Computed values

| Compound | Case | Theory | Remark | Result |
|---|---|---|---|---|
| clean Si(111)-2×2 adatom surface | neutral In atom on Si's site, surface cell area 1.54 nm² | r2SCAN+rVV10 | this method missed its lab check; the reference has a trapped carrier, so it depends on that one's depth | segregation energy from the sixth atomic layer to an adatom's place (negative if favourable) -1.92 eV; segregation energy from the sixth atomic layer to the top atomic layer (a site that bears an adatom) (negative if favourable) -1.27 eV; segregation energy from the sixth atomic layer to the top atomic layer (a threefold site) (negative if favourable) -0.82 eV; ΔE_seg from layer 6 to layer 2, negative when the atom prefers layer 2 -0.68 eV; segregation energy from the 6th to the 3rd atomic layer, negative if favorable -0.49 eV |
| clean GaN(0001̄) with a 2×2 Ga-adatom reconstruction | neutral B atom on Ga's site, surface cell area 1.05 nm² | rev-vdW-DF2//r2SCAN+rVV10 | r2SCAN+rVV10 missed its lab check | segregation energy from the sixth atomic layer to an adatom's place (negative if favourable) -0.30 eV; ΔE_seg from layer 6 to layer 2, negative when the atom prefers layer 2 -0.75 eV; ΔE_seg (L6 → L4), <0 favourable -0.23 eV |
| clean Ge(111)-2×2 adatom surface | neutral P atom on Ge's site, surface cell area 1.66 nm² | r2SCAN+rVV10 | this method missed its lab check | segregation energy from the sixth atomic layer to an adatom's place (negative if favourable) -0.02 eV; segregation energy from the sixth atomic layer to the top atomic layer (a site that bears an adatom) (negative if favourable) -0.44 eV; segregation energy from the sixth atomic layer to the top atomic layer (a threefold site) (negative if favourable) -0.89 eV; ΔE_seg from layer 6 to layer 2, negative when the atom prefers layer 2 -0.69 eV; segregation energy from the 6th to the 3rd atomic layer, negative if favorable -0.34 eV |
| clean GaN(000-1)-2×2 with Ga adatoms | neutral Al atom on Ga's site, 1.05 nm² cell | HSE06-D3(BJ)//r2SCAN+rVV10 | r2SCAN+rVV10 missed its lab check | segregation energy from the sixth atomic layer to an adatom's place (negative if favourable) 0.27 eV; ΔE_seg from layer 6 to layer 2, negative when the atom prefers layer 2 -0.05 eV; ΔE_seg (L6 → L4), <0 favourable -0.02 eV |
| clean GaN(0001̄) with a 2×2 Ga-adatom reconstruction | neutral Be atom on Ga's site, surface cell area 1.05 nm² | r2SCAN+rVV10 | this method missed its lab check; may include the trapping of the dopant's carrier; the polar slab has an unscreened field | segregation energy from the sixth atomic layer to an adatom's place (negative if favourable) -1.76 eV; ΔE_seg from layer 6 to layer 2, negative when the atom prefers layer 2 -1.20 eV; ΔE_seg (L6 → L4), <0 favourable -0.44 eV |
| clean GaN(0001̄) with a 2×2 Ga-adatom reconstruction | neutral In atom on Ga's site, surface cell area 1.05 nm² | RPBE//r2SCAN+rVV10 | r2SCAN+rVV10 missed its lab check | segregation energy from the sixth atomic layer to an adatom's place (negative if favourable) -1.24 eV; ΔE_seg from layer 6 to layer 2, negative when the atom prefers layer 2 -1.01 eV; ΔE_seg (L6 → L4), <0 favourable -0.05 eV |
| clean Ge(111)-2×2 with adatoms | neutral B atom on Ge's site, 1.66 nm² cell | RPBE//r2SCAN+rVV10 | r2SCAN+rVV10 missed its lab check | segregation energy from the sixth atomic layer to an adatom's place (negative if favourable) 1.29 eV; segregation energy from the sixth atomic layer to the top atomic layer (a site that bears an adatom) (negative if favourable) 1.02 eV; segregation energy from the sixth atomic layer to the top atomic layer (a threefold site) (negative if favourable) 0.56 eV; ΔE_seg from layer 6 to layer 2, negative when the atom prefers layer 2 -0.07 eV; segregation energy from the 6th to the 3rd atomic layer, negative if favorable -0.20 eV |
| H-covered GaN(0001)-(2×2) surface with N adatoms | neutral O atom on N's site, surface cell area 1.05 nm² | r2SCAN+rVV10 | this method missed its lab check; includes a rearrangement of the surface; the polar slab has an unscreened field | segregation energy from the sixth atomic layer to an adatom's place (negative if favourable) -0.50 eV |
| H-covered GaN(0001)-(2×2) surface with N adatoms | neutral As atom on N's site, surface cell area 1.05 nm² | rev-vdW-DF2//r2SCAN+rVV10 | r2SCAN+rVV10 missed its lab check | segregation energy from the sixth atomic layer to an adatom's place (negative if favourable) -3.06 eV; ΔE_seg from layer 6 to layer 2, negative when the atom prefers layer 2 -3.45 eV; ΔE_seg (L6 → L4), <0 favourable -0.30 eV |